| crystal | space group | system | method | remark | result |
|---|---|---|---|---|---|
| polar Pca2₁ Hf0.5Zr0.5O2 containing Zn on 3.12% of cation sites together with compensating O-site vacancies on 1.56% of O sites | - | fully relaxed, one Zr16Hf15ZnO63 special quasirandom structure (SQS), single-domain, x_1 along the long axis and x_3 along P, with P referenced to fluorite | r2SCAN+rVV10 | - | frozen-ion piezoelectric constant e33 0.60 C/m²; piezoelectric tensor component e33, internal-displacement contribution -1.99 C/m²; unrelaxed-ion elastic constant C33 431 GPa |
| ZnInGaO4 | R3m, No. 160 | Ag replacing In | r2SCAN with HSE06 band edges | less sure for a partly filled d or f shell; the host's gap may be too narrow | (+2/+1) defect level above the top of the valence band 0.58 eV; (+2/+1) defect level below the bottom of the conduction band 2.44 eV; (+1/0) defect level above the top of the valence band 1.07 eV; (+1/0) defect level below the bottom of the conduction band 1.95 eV; (0/−1) defect level above the top of the valence band 2.11 eV; (0/−1) defect level below the bottom of the conduction band 0.92 eV |
| polar Pca2₁ Hf0.5Zr0.5O2 containing Lu on 6.25% of cation sites together with compensating O-site vacancies on 1.56% of O sites | - | unstressed, disorder represented by a single Hf15Zr15Lu2O63 quasirandom cell | DFT-PBEsol | not checked against measurements | Hill-averaged bulk modulus 210 GPa; Hill-averaged shear modulus 101 GPa |
| Si(111) with singly terminated top-layer atoms (7.8 per nm² carrying Br instead of H, any others keeping H) | - | recoil ejection of Br from the surface, momentum imparted along the outward normal to the topmost atom, Br, held to the surface by 1 Br-Si bond, 1.15 nm² surface cell at 0 K | r2SCAN+rVV10 on r2SCAN geometries | the same calculation in r2SCAN missed its lab check on differences between elements' cohesive energies | single-point removal energy of neutral Br with no geometry optimization 3.62 eV |
| amorphous HfO2 film surface with an areal OH density of 6.7/nm² | - | reaction OH* + AcOH → OAc* + H2O (AcOH = acetic acid), supercell area of 1.19 nm² | ωB97M-V//r2SCAN+rVV10 | not checked against measurements; one patch of a glass that a learned potential made | reaction energy from the separated reactants to the adsorbed products -1.12 eV; energy of the separated products relative to the separated reactants -0.67 eV; E_des of the gaseous product 0.46 eV |
| MoBr4* → MoBr3* + Br* on Mo(110) precovered with 5.3 Br/nm² | - | A = 1.12 nm² | rev-vdW-DF2 | this method missed its lab check on clean surfaces' barriers; the layer rearranges into a higher form than its reference, and a lower one may exist; the barrier may be too high, as the path starts above the reactants' lowest state; no saddle, and the path may rise further | ΔE from the separately adsorbed products to the top of the proposed path 1.12 eV |
| AlMe3 adsorbed on α-cristobalite SiO2(101) with 4.9 NH2 per nm² | - | associative (non-dissociative) adsorption at 0.61 nm⁻² | ωB97M-V//r2SCAN+rVV10 | not checked against measurements; counts from the monomer, though the vapour can be largely dimers; the surface is metastable, as it has a lower form | E_ads (negative for stable adsorption) -1.49 eV |
| isolated neutral Au–Au diatomic system | - | zero of energy at infinitely separated atoms, lowest electronic state obtained | scalar-relativistic ωB97M-V | not checked against measurements | two-body interaction energy at 1 Å separation 361.0 eV; two-body interaction energy at 1.1 Å separation 231.7 eV; two-body interaction energy at 1.2 Å separation 150.0 eV; two-body interaction energy at 1.3 Å separation 97.93 eV; two-body interaction energy at 1.4 Å separation 63.18 eV; two-body interaction energy at 1.5 Å separation 40.47 eV |
| bilayer of WSSe (Se-W-S from the bottom) on MoSSe (Se-Mo-S from the bottom) sliding from AbA BaB to AbA CbC stacking | - | stacking notation starts at the bottom, capitals mark anions, common in-plane lattice imposed on the layers | r2SCAN+rVV10 | not checked against measurements | in-plane lattice parameter a 3.236 Å; biaxial strain of the MoSSe (Se-Mo-S from the bottom) layer 0.02 %; magnitude of the electrostatic potential step across a lone MoSSe layer on this lattice 0.741 V; biaxial strain of the WSSe (Se-W-S from the bottom) layer -0.02 %; magnitude of the electrostatic potential step across a lone WSSe layer on this lattice 0.716 V; change in the electrostatic potential step (top vacuum minus bottom vacuum) 13.8 mV |
| bare Ru(0001) | - | reaction RuO4 → RuO3* + O* at a full inhibitor layer of C6H6 (bound by C6H6 → C6H6*; 2.5 per nm²), 1.57 nm² cell, gas at 10 Pa | transition-state theory on optB88-vdW//r2SCAN+rVV10 | not checked against measurements; an upper limit; the inhibitors move aside, over an unknown barrier; with estimated vibrations | log10 of the reactive sticking coefficient at 250 °C 0.0 |
| a free-standing (101) film of 8 cation layers cut from polar orthorhombic (Pca21) ZrO2 | - | polar axis c, 1×2 cell, with 1 × (O²⁻ added on the positive face and O²⁻ taken off on the negative face) per 74 Å² cell | r2SCAN on r2SCAN+rVV10 geometries | not checked against measurements | surface energy γ (mean of both faces) 1.72 J/m²; E − E(bulk monoclinic P21/c) 547.6 meV per cation; bulk energy of the parent phase with respect to monoclinic P21/c bulk 50.0 meV per cation; total-energy difference from the pristine slab per charge pair introduced at the surfaces (negative = stabilizing) -1.677 eV; vacuum level (VL) offset of the +P face with respect to the −P face 0.40 eV |
| V_O with 2 added F near the a-SiO2/a-InGaZnO4 interface | - | in the amorphous InGaZnO4, 1.2 Å away from interface 2 | DFT-r2SCAN | one site in one model; not checked against measurements | binding energy against dissociation into 2 free F atoms (positive = bound), with charge 0 conserved 9.50 eV; passivation energy gain relative to 2 free F atoms (positive = bound), for the Fermi level at EC in a-InGaZnO4 9.50 eV |
| wurtzite GaN with substitutional Mg on 6.25% of cations, charge-compensated by N vacancies on 2.08% of the N sublattice | - | unstressed, disorder represented by a single Ga45Mg3N47 quasirandom cell | DFT (LDA) | not checked against measurements | piezoelectric coupling coefficient kt^2 2.1 % |
| two-dimensional MoS2 monolayer | - | one impact of a neutral 25 eV Ar atom, incident along the normal, on a line that passes 0.98 Å from S at the top and 1.12 Å from Mo 1.6 Å below the top, slab at 0 K | r2SCAN molecular dynamics | one trajectory, not a mean | maximum depth reached by the incident Ar (zero at the highest slab atom, positive into the slab) -0.25 Å; distance of closest approach between the projectile and any Mo atom 2.22 Å; distance of closest approach between the projectile and any S atom 1.73 Å; maximum E_recoil over all S atoms of the slab 5.13 eV; maximum E_recoil over all Mo atoms of the slab 4.57 eV |
| polar Pca2₁ HfO2 containing Sc on 6.25% of cation sites together with compensating O-site vacancies on 1.56% of O sites | - | (001) film, equibiaxial strain 0%, one SQS realization, cell contents Hf30Sc2O63 | DFT (LDA) | not checked against measurements | εr^S (static, mean) 20.9; static dielectric constant normal to the film at fixed strain 21.4; average high-frequency dielectric constant ε∞ 5.12; static k value along the long a-axis at fixed strain 18.8; ε22^S (static) 22.7; static dielectric constant along the polar c axis at fixed strain 21.4 |
| wurtzite ZnO(0001) with a bridging hydroxyl coverage of 5.6 OH/nm² | - | reaction O-ZnEt* + N2O → O-Zn(OEt)* + N2 (oxidant's insertion; following O-H* + ZnEt2 → O-ZnEt* + C2H6; the grafted Zn is bonded to one O and one OH of the surface), surface supercell of 1.08 nm² | transition-state theory on HSE06-D3(BJ)//r2SCAN+rVV10 | not checked against measurements; a structure isn't fully relaxed; the polar slab has an unscreened field | base-10 logarithm of the per-site rate (s⁻¹, per free site) of barrier crossing from the gas at 1 Torr and 100 °C -19.1; base-10 logarithm of the per-site rate (s⁻¹, per free site) of barrier crossing from the gas at 1 Torr and 200 °C -14.4; base-10 logarithm of the per-site rate (s⁻¹, per free site) of barrier crossing from the gas at 1 Torr and 300 °C -11.3; base-10 logarithm of the per-site rate (s⁻¹, per free site) of barrier crossing from the gas at 1 Torr and 400 °C -9.1; log10 of the rate constant in s⁻¹ from the adsorbed state at 100 °C -12.6; log10 of the rate constant in s⁻¹ from the adsorbed state at 200 °C -7.2 |